HISS predicts that an O vacancy with added N near the interface of monoclinic HfO2(001) on amorphous SiO2 (0.2 Å into the monoclinic HfO2 from interface 1) (remark: one site in one model; a metastable level in HSE06; the same calculation in HSE06 missed its lab check) has an E(0/-1) − Ev, m-HfO2 of 2.84 eV.